Simulation summary

[HSE06 hybrid DFT] SrVO3 (P21/m), (010) surface, 5.9 Å film: maximum site-projected spin moment = 0.802 Bohr magnetons
[DFT (PBEsol)] Co₂Ge (Pnma): magnetization M = 0.2 μB/atom
[r²SCAN+D4] KAsF₆ (C2/m), (010)-oriented surface, d_slab = 11.5 Å: computed E_gap = 6.6 eV
[r2SCAN meta-GGA] BaSrIn₂I₆ (R3): ρ_calc = 4.051 g/cm3, average nearest-neighbor distance = 3.349 Å, unit-cell edge length a = 8.751 Å, cell parameter along the c axis = 22.54 Å, average distance from In to its 6 nearest neighbors = 3.506 Å
[GAM] Sr₅Se₄Te (I4/m), (100)-oriented surface, d_slab = 14.9 Å: ionization energy = 4.3 eV
[r2SCAN meta-GGA] Zr₄In₂N (I4₁/amd): unit-cell edge length a = 4.411 Å, cell parameter along the c axis = 28.14 Å
[r2SCAN meta-GGA] CsAuZnTe₂ (C2/m): unit-cell edge length a = 6.705 Å, b-axis lattice constant = 14.57 Å, cell parameter along the c axis = 7.192 Å
[r2SCAN meta-GGA] Mg6PtAg2 (P-3m1), (10-11) surface, 14.7 Å film: surface energy σ = 0.9 J/m²
[DFT-LDA] BaPdO₃ (P6₃mc), (101̄0)-oriented surface, d_slab = 14.7 Å: computed minimum direct energy gap = 1.592 eV
[HSE06 hybrid DFT] Ni₂Fe₂Co₂Pd (Pm) (remark: doubtful: it includes the strain energy of another functional's geometry): formation energy referenced to the R3m phases of Ni₂Fe₂Co₃ and Ni₂Fe₂Pd₃ = -19.25 meV per atom
[N12] BaZn₂Al (R3̄m), neutral point defect V_Al, relative to the pure elements, supercell of 32 atoms (remark: doubtful: it includes the strain energy of another functional's geometry): formation enthalpy = 1.0 eV
[r²SCAN+D3(BJ)-ATM] SrLuCuSe3 (Cmcm), P substituting for Se (5-fold site), 1 in 18: ΔE_sub = 2.3 eV
[HSE06 hybrid DFT] Ge8SSe3Te4 (Pm), neutral S-on-Ge antisite (site 4 of 8), 32-atom cell, from the pure elements (remark: doubtful: it includes the strain energy of another functional's geometry): formation enthalpy = 1.0 eV
[HSE06 hybrid DFT] Mg5Pd4Ni (P4/mmm), (101) surface, 11.8 Å film (remark: doubtful): workfunction = 3.7 eV
[DFT (PBEsol)] Sn₅Ge₈C (Cm): near-Fermi-level density of states (DOS, window half-width ≈ 0.4 eV) = 0.117 states/eV per atom
[DFT-LDA] Cu₂PdCo₄Pt (P4/mmm): magnetization M = 0.9 μB/atom